amorphous ternary oxide containing indium and zinc in a mole ratio of 1 to 3, 54 Zn atoms, defect-free, melt-quenched sample 7 / LAK on r²SCAN geometries (remark: such values missed their lab check; a learned potential made the glass) / average absolute nuclear quadrupole coupling constant C_Q of ⁶⁷Zn across all sites: 19.3 MHz / average absolute ⁶⁷Zn NQCC (C_Q) across the 45 sites bonded to 4 O atoms: 18.7 MHz / average absolute ⁶⁷Zn NQCC (C_Q) across the 8 sites bonded to 5 O atoms: 19.4 MHz
amorphous ternary oxide containing indium and zinc in a mole ratio of 1 to 2, free of defects / LAK on r²SCAN geometries (remark: such values missed their lab check; a learned potential made the glass) / highest average absolute ⁶⁷Zn quadrupole coupling constant C_Q of 7 quenched models: 22.5 MHz / 1σ dispersion of the mean absolute C_Q(⁶⁷Zn) over 7 quenched samples: 1.0 MHz
amorphous Ga-Zn oxide (Ga:Zn = 5:1), defect-free / LAK on r²SCAN geometries (remark: such values missed their lab check; a learned potential made the glass) / highest average absolute ⁶⁷Zn quadrupole coupling constant C_Q of 8 quenched models: 24.0 MHz / 1σ dispersion of the mean absolute C_Q(⁶⁷Zn) over 8 quenched samples: 2.3 MHz / mean size of the quadrupole coupling C_Q of ⁷¹Ga, mean over 8 quenched samples: 16.5 MHz / mean size of the quadrupole coupling C_Q of ⁷¹Ga, lowest of 8 quenched samples: 15.3 MHz / gallium-71 mean absolute C_Q (max of 8 quenched samples): 17.8 MHz / 1σ inter-sample scatter of the mean ⁷¹Ga NQCC magnitude, C_Q, over 8 quenched models: 0.8 MHz
amorphous In-Ga-Zn oxide (In:Ga:Zn = 3:2:1), defect-free / r²SCAN (remark: such values missed their lab check; a learned potential made the glass) / highest average absolute ⁶⁷Zn quadrupole coupling constant C_Q of 8 quenched models: 21.7 MHz / 1σ dispersion of the mean absolute C_Q(⁶⁷Zn) over 8 quenched samples: 0.6 MHz / mean size of the quadrupole coupling C_Q of ⁷¹Ga, mean over 8 quenched samples: 16.1 MHz / mean size of the quadrupole coupling C_Q of ⁷¹Ga, lowest of 8 quenched samples: 14.4 MHz / gallium-71 mean absolute C_Q (max of 8 quenched samples): 17.9 MHz / 1σ inter-sample scatter of the mean ⁷¹Ga NQCC magnitude, C_Q, over 8 quenched models: 1.2 MHz